Simulation summary

We ran HSE06 on interstitial Cl in a stack of amorphous Al2O3 between Ru(0001) electrodes (2.0 Å from the electrode's outer plane at interface 1, 10.5×10¹³ per cm²) (remark: one site in one model; run without spin) and found that its number of Bader electrons that the electrode gains from the defect is -0.44 and its Bader charge of the Cl atom is -0.51 e.